Simulation summary

Bi2CdHfO6 (R3, #146) by PBEsol -> lowest optical phonon at the zone centre (negative if imaginary) 78.07 cm⁻¹, mean electronic relative permittivity 6.013, long-wavelength refractive index (mean over directions) 2.452, birefringence (extraordinary less ordinary index) -0.111
InLiPd2 (Fm-3m, #225) by HISS (remark: without LO-TO splitting) -> highest zone-center phonon 349 cm-1
RbS2Y (P63/mmc, #194), ε_biax = +1.5% in the (10-10) plane by HSE06+BSE -> binding energy of the lowest direct exciton 0.574 eV, energy of the lowest bright exciton 3.414 eV, refractive index at 589 nm with excitons 2.376
Cu2Sn2Sr (C2/m, #12) by WC -> density of states within about 0.2 eV of the Fermi level 0.394 states/eV per atom